Calculated properties

Within DFT (r2SCAN), wurtzite-type Al$_{0.67}$Sc$_{0.33}$N with lanthanum substituted on 8.33% of the cation sites ((0001) layer biaxially strained by +1%, one Al$_{28}$Sc$_{16}$La$_{4}$N$_{48}$ quasirandom cell, no configurational averaging) (remark: not checked against measurements) is found to have an a-axis length of 3.367 Å and a cell parameter c of 5.056 Å. beryllium- and tantalum-doped TiO$_{2}$ anatase (1 Be and 2 Ta in place of titanium in 16 formula units) (space group P1, fully optimized lattice, most stable atomic arrangement found, axes referred to ideal anatase with a ≤ b) was studied in DFT (PBEsol) (remark: not checked against measurements), where its unit-cell dimension a equals 3.793 Å, its lattice parameter b equals 3.794 Å, its unit-cell edge length c equals 9.550 Å, its volume per formula unit equals 34.36 Å³ and its maximum deviation of the cell angles from 90° equals 0.2 °. Within DFT (PBEsol), rock salt GaN with Zn on 25% of the cation sites and Si on 25% of the cation sites (stress-free, one quasi-random Ga24Zn12Si12N48 cell) (remark: not checked against measurements) is found to have an a-axis length of 4.186 Å. Within r2SCAN+rVV10, rutile TiO$_{2}$ ((110) film strained 50% of the way to the lattice of WO2, space group Imma, the ideal rutile cell's axes a ≤ b) (remark: not checked against measurements) is found to have a unit-cell dimension a of 4.676 Å, a lattice parameter b of 4.676 Å, a unit-cell edge length c of 2.861 Å, a volume per formula unit of 31.27 Å³ and a maximum deviation of the cell angles from 90° of 1.5 °. layered hexagonal (held flat) GaN with Zn on 6.25% of the cation sites and Mo on 2.08% of the cation sites (stress-free, one quasi-random Ga44Zn3MoN48 cell) was studied in DFT (r2SCAN) (remark: not checked against measurements), where its a-axis length equals 3.308 Å and its cell parameter c equals 4.761 Å. the layered hexagonal polymorph of AlN (kept unbuckled) with scandium on 33.3% of all metal sites and every other basal plane left dopant-free (relaxed lattice, Al$_{32}$Sc$_{16}$N$_{48}$ simulation cell) was studied in DFT (PBEsol), where its a-axis length equals 3.442 Å and its cell parameter c equals 4.273 Å. wurtzite-type ZnO with calcium substituted on 25% of the cation sites ((0001) layer biaxially strained by -1%, one Zn$_{36}$Ca$_{12}$O$_{48}$ quasirandom cell, no configurational averaging) was studied in r2SCAN+rVV10 (remark: not checked against measurements), where its a-axis length equals 3.337 Å and its cell parameter c equals 5.278 Å. Within hybrid DFT (HSE06), the polar Pca2₁ phase of HfO$_{2}$ with 3.12 cat.% Sc and H on 1.56% of anion sites (zero pressure, one Hf$_{31}$ScO$_{63}$H SQS) (remark: not checked against measurements) is found to have an a-axis length of 5.240 Å, a lattice constant b of 5.033 Å and a cell parameter c of 5.063 Å. the 180° domain wall on (010) in polar orthorhombic (Pca21) Hf0.750Ti0.250O2 (with the tetragonal pattern kept and the polar layers in register, one random arrangement of 216 sites) was studied in r2SCAN+rVV10, where its cell length a (monodomain) equals 5.648 Å, its lattice constant b (of a single domain) equals 4.820 Å and its cell length c (monodomain) equals 5.117 Å. wurtzite GaN alloyed with Zn and Si at 16.7% and 16.7% of the cation sites, respectively ((0001) layer biaxially strained by -2%, one Ga$_{32}$Zn$_{8}$Si$_{8}$N$_{48}$ quasirandom cell, no configurational averaging) was studied in DFT-LDA (remark: not checked against measurements), where its a-axis length equals 3.061 Å and its cell parameter c equals 5.147 Å. Within r2SCAN+rVV10, the 180° domain boundary on (10-10) in wurtzite Al$_{0.833}$Zn$_{0.083}$Hf$_{0.083}$N (inversion domain boundary of zigzag IDB* type, one randomly generated alloy arrangement with 216 sites) is found to have a cell length a (monodomain) of 3.160 Å and a cell length c (monodomain) of 5.011 Å. Within r2SCAN+rVV10, B1-phase AlN with Ca occupying 4.17% and Hf occupying 4.17% of cation sites (zero pressure, one Al$_{44}$Ca$_{2}$Hf$_{2}$N$_{48}$ SQS) (remark: not checked against measurements) is found to have an a-axis length of 4.105 Å. Within r2SCAN+rVV10, B1-phase AlN with Sr occupying 4.17% and Sn occupying 4.17% of cation sites (zero pressure, one Al$_{44}$Sr$_{2}$Sn$_{2}$N$_{48}$ SQS) (remark: not checked against measurements) is found to have an a-axis length of 4.127 Å. Within DFT-LDA, Pca2₁ Hf$_{0.5}$Zr$_{0.5}$O$_{2}$ ((011) layer biaxially strained by +2%, one Hf$_{16}$Zr$_{16}$O$_{64}$ quasirandom cell, no configurational averaging) (remark: not checked against measurements) is found to have an a-axis length of 5.302 Å, a lattice constant b of 5.000 Å and a cell parameter c of 5.030 Å. Within DFT-LDA, Mg/Ta co-substituted AlN in the layered hexagonal phase, kept flat, with cation-site fractions of 25% and 12.5%, respectively (+3% biaxial strain relative to the wurtzite phase's (0001) plane, one Al$_{30}$Mg$_{12}$Ta$_{6}$N$_{48}$ SQS cell) (remark: not checked against measurements) is found to have an a-axis length of 3.297 Å and a cell parameter c of 4.284 Å. Within DFT (PBEsol), Pb-doped anatase TiO$_{2}$ with 1 Pb substituting for Ti and 1 oxygen vacancy per 16 formula units (most stable configuration found, fully relaxed, Pm symmetry, ideal anatase axes, a ≤ b) (remark: not checked against measurements) is found to have a unit-cell dimension a of 3.770 Å, a lattice parameter b of 3.782 Å, a unit-cell edge length c of 9.676 Å, a volume per formula unit of 34.48 Å³ and a maximum deviation of the cell angles from 90° of 1.0 °. layered hexagonal (held flat) Al0.67Sc0.33N with compensating vacancies on 4.17% of the cation sites and compensating vacancies on 4.17% of the N sites (zero pressure, one Al$_{30}$Sc$_{16}$N$_{46}$ SQS) was studied in DFT-LDA, where its a-axis length equals 3.417 Å and its cell parameter c equals 4.222 Å. Within DFT-LDA, oxygen-deficient Sc-doped rutile TiO$_{2}$ (2 Ti-site Sc and 1 O vacancy in 12 f.u.) (lowest-energy config. found, stress = 0, SG Pm, ideal rutile axes a ≤ b) (remark: not checked against measurements; the rutile cell can't hold a distortion that may lower it) is found to have a unit-cell dimension a of 4.577 Å, a lattice parameter b of 4.577 Å, a unit-cell edge length c of 2.993 Å, a volume per formula unit of 31.33 Å³ and a maximum deviation of the cell angles from 90° of 2.2 °. Within hybrid DFT (HSE06), wurtzite Al$_{0.75}$Sc$_{0.25}$N alloyed with Zn and Zr at 8.33% and 8.33% of the cation sites, respectively (zero pressure, one Al$_{28}$Sc$_{12}$Zr$_{4}$Zn$_{4}$N$_{48}$ SQS) (remark: not checked against measurements) is found to have an a-axis length of 3.290 Å and a cell parameter c of 5.015 Å. Within RPBE, Rh (Fm-3m) (under a constant hydrostatic pressure of 4 GPa) is found to have a unit cell dimension a of 3.833 Å. Experiment gives Rh (fcc, Fm-3m) at ambient pressure a = 3.8 Å (298 K). rock salt AlN with Er on 50% of the cation sites (stress-free, one quasi-random Al24Er24N48 cell) was studied in DFT (r2SCAN) (remark: not checked against measurements), where its a-axis length equals 4.589 Å. Within DFT (PBEsol), a rutile cell of 12 TiO$_{2}$ formula units in which 2 Mg and 4 Ta occupy Ti sites (lowest arrangement found, stress-free, space group Cmmm, the ideal rutile cell's axes a ≤ b) (remark: not checked against measurements) is found to have a unit-cell dimension a of 4.651 Å, a lattice parameter b of 4.651 Å, a unit-cell edge length c of 3.015 Å and a volume per formula unit of 32.61 Å³. Hf-doped SrTiO$_{3}$ perovskite (1 Hf replacing Ti per 4 f.u.) ((001) film coherently strained to LaNiO$_{3}$, space group P4, pseudocubic axes with a ≤ b) was studied in DFT-LDA (remark: not checked against measurements; for one orientation of the dopants), where its unit-cell dimension a equals 3.759 Å, its lattice parameter b equals 3.759 Å, its unit-cell edge length c equals 4.057 Å, its volume per formula unit equals 57.31 Å³ and its avg. ∠M–X–M (X = anion linking MX₆ octahedra) equals 164.3 °. wurtzite AlN alloyed with Zn and Sn at 4.17% and 4.17% of the cation sites, respectively (zero pressure, one Al$_{44}$Zn$_{2}$Sn$_{2}$N$_{48}$ SQS) was studied in DFT (r2SCAN) (remark: not checked against measurements), where its a-axis length equals 3.129 Å and its cell parameter c equals 5.021 Å.